second intermediate in the aqueous cleavage of the Ge-Ge bond of Ge(GeH3)(OH)2-GeH3 (a cluster model of germanium) by NH2O⁻, 3 further explicit waters, etchant at 1 mol/L, associative path; at this point: with the bond broken and a new group on the center by B3LYP-D4/C-PCM => Ge-Ge distance (bond to the leaving group) 4.225 Å
second transition state in the aqueous cleavage of the Ge-Ge bond of GeH3-GeH3 (a cluster model of germanium) by water, 3 further explicit waters, in pure water, direct path with no adduct; at this point: H transfer by B3LYP-D4/C-PCM => Ge-Ge distance (bond to the leaving group) 4.242 Å, magnitude of the imaginary frequency 217 cm-1
Ge(GeH3)3–GeH3 in aqueous solution, reactant, before attack at the bond written as a dash by B3LYP-D4/C-PCM => Ge-Ge distance (bond to the leaving group) 2.438 Å
second intermediate in the aqueous cleavage of the Ge-Ge bond of Ge(GeH3)(OH)2-GeH3 (a cluster model of germanium) by HF with H3O⁺, 3 further explicit waters, etchant at 1 mol/L, its parts already together, associative path; at this point: with the bond broken and a new group on the center by B3LYP-D4/C-PCM => Ge-Ge distance (bond to the leaving group) 4.289 Å, Ge-F distance (new bond) 1.803 Å, angle between the new bond and the bond to the leaving group 137 degrees